Computed values

1. AlGaInAs3 (Imm2, orthorhombic), (010)-oriented surface, 8.2 Å thick film: PBEsol EA 4.10 eV
2. 4H-SnS2 (P63mc, hexagonal), two-dimensional structure, layer count 3: PBE+D3(BJ) EA 5.34 eV; vs expt.: SnS2 (P-3m1): electron affinity = 4.16 eV (single crystal, 300 K, slight surface contamination, possible band bending, XPS and IPES)
3. BiSbTe3, two-dimensional structure: revPBE+D3(BJ) EA 4.02 eV
4. InI (Cmcm, orthorhombic), (001)-oriented surface, 9.4 Å thick film: HSE06 EA 3.28 eV
5. SnGeS2Se2 (Pm, monoclinic), two-dimensional structure, layer count 2: PBE+D3(BJ) (remark: doubtful) EA 5.42 eV
6. Zn2SeTe (Pmn21), (100) surface, 6.2 Å film: PBEsol EA 3.50 eV
7. TiGe2O6 (C2, monoclinic), (001)-oriented surface, 17.3 Å thick film: LDA EA 4.68 eV
8. AlGaSe3 (Cc, monoclinic), (010)-oriented surface, 6.8 Å thick film: PBEsol EA 4.27 eV
9. InS, two-dimensional structure: optB86b-vdW EA 4.83 eV
10. CdMgSe2 (I-42d, tetragonal), (110)-oriented surface, 6.4 Å thick film: PBE0@PBE EA 3.20 eV
11. HfSeTe, two-dimensional structure, biaxially strained in-plane by +2.4%: PBE EA 4.98 eV
12. α-cristobalite SiO2 (P41212), (001) surface, 5.3 Å film: RPBE EA 4.62 eV; vs expt.: SiO2 (phase not stated): electron affinity = 0.9 eV
13. AlSc2N3 (P-3m1, trigonal), (10-10)-oriented surface, 13.4 Å thick film: PBE EA 3.03 eV
14. Al4GaSb5 (Imm2, orthorhombic), (100)-oriented surface, 6.5 Å thick film: r2SCAN EA 4.92 eV
15. Ti2HfSi3C6 (Cm, monoclinic), (010)-oriented surface, 4.8 Å thick film: PBEsol EA 4.26 eV
16. CuPt-ordered AlGaAs2 (R3m, rhombohedral), (11-20)-oriented surface, 8.1 Å thick film: HSE06@PBE EA 3.78 eV
17. MoWO6 (Pm, monoclinic), two-dimensional structure, number of layers: 1: PBE (remark: doubtful) EA 7.56 eV
18. ZnCdMgO3 (Cm, monoclinic), (010)-oriented surface, 8.3 Å thick film: HSE06@PBE EA 4.14 eV
19. In5As3Sb2 (I-4m2, tetragonal), (100)-oriented surface, 4.4 Å thick film: PBE+D4 EA 3.79 eV
20. Cd2SeTe (P3m1), (11-20) surface, 11.3 Å film: WC EA 4.07 eV
21. B2NP (P3m1), (11-20) surface, 8.7 Å film: HSE06 EA 3.43 eV
22. SnSi3 (Fmm2, orthorhombic), (010)-oriented surface, H-terminated 9.6 Å slab: PBE EA 3.72 eV
23. SnPb4S3Te2 (I4mm, tetragonal), (010)-oriented surface, 12.5 Å thick film: optB88-vdW EA 3.48 eV
24. hexagonal-diamond Ge (P63/mmc), (0001) surface, 16.8 Å film, hydrogen-capped: rSCAN EA 4.30 eV